Calculated properties

1. bare Ru(0001) surface versus a methylated amorphous SiO2 surface used to model SiOCH, with 2.8 Si-CH3 and 1.4 OH per nm², initial uptake of bis(ethylcyclopentadienyl)ruthenium after the inhibitor acetic acid (100 Pa; a full layer wherever it stays), precursor partial pressure 10 Pa: transition-state theory on rev-vdW-DF2//r²SCAN+rVV10 (no better than guessing on published processes) (remark: this method missed its lab check on sticking probabilities; first steps on ideal surfaces, not a film's selectivity; one patch of a glass that a learned potential made; the slab may have a lower form; this approach missed its lab check on selectivity; uptake on Ru(0001) is rough) orders of magnitude by which uptake on Ru(0001) is faster than on SiOCH at 150 °C -14.3, orders of magnitude by which uptake on Ru(0001) is faster than on SiOCH at 250 °C -12.7, orders of magnitude by which uptake on Ru(0001) is faster than on SiOCH at 350 °C -11.5